CuYS2 (P-4m2) by r²SCAN → formation energy per atom -1.4 eV/atom
rhombohedral WRu4NiAl2 (R-3m) by HSEsol → theoretical bandgap 0.0 eV
monoclinic Sm2NiZnO6 (C2/m) by PET-OMat-S (machine-learned potential) → volume 11 Å³/atom
tetragonal YPd6Sb (P4/mmm), +1.2% uniaxial strain along [001] by PBEsol → volume 16 Å³/atom
orthorhombic CrAsSiO (Pmmn), spins up-up-down-down by r²SCAN → average DOS within approximately ±0.4 eV of the Fermi level 0.191 states/eV per atom, largest local spin magnetic moment μ_spin 3.332 μ_B, ΔE relative to the FM-initialised state -78.79 meV per Cr atom
monoclinic In3AlP2Sb2 (Pm) by r²SCAN → density 4.886 g/cm³, mean nearest-neighbor separation 2.583 Å, unit-cell edge length a 7.478 Å, unit cell dimension b 4.311 Å, unit-cell parameter c 7.562 Å, lattice angle β of the conventional cell 109.3 °
Li3BiTe4 (I4/mmm) by PET-MAD-S 1.6 (machine-learned potential) → minimum optical phonon frequency ω_min at the Γ point (imaginary modes negative) -33.98 cm^-1
SnGe2Te3 (P21/m) by r2SCAN+rVV10 → average distance from the Te site to the atoms in its nearest-neighbour shell 2.902 Å
rhombohedral Li2SnF6 (lithium hexafluorostannate) (R3), on the lattice of Li2PbF6 by PBEsol → single-crystal elastic constant C33 46.35 GPa, single-crystal elastic constant C44 12.80 GPa, Poisson's ratio (Hill) 0.236, polycrystalline P-wave velocity 3.725 km s⁻¹, speed of sound (shear waves, polycrystal) 2.188 km s⁻¹, θ_D from the mean sound velocity 310.7 K
monoclinic Bi3SbS3 (P2_1/m) by PET-OMAD-S (machine-learned potential) → volume 30 Å³/atom
polar orthorhombic hafnium oxide (Pca2_1), +1.12% shear strain between [010] and [001] by r²SCAN → theoretical bandgap 4.9 eV [experiment: unstrained HfO2 (monoclinic, P21/c): band gap 5.7 eV]
rhombohedral LiBi2NbO6 (R3), R3 order with 67% unlike pairs by PBEsol (remark: doubtful: a label or description may not fit the structure that was computed) → absorption edge at α = 10 μm⁻¹ 2.863 eV, reflectance at 589 nm 23.85 %, RI at 589 nm 2.909, k at 589 nm 0.000, RI at 193 nm 1.912, k at 193 nm 1.775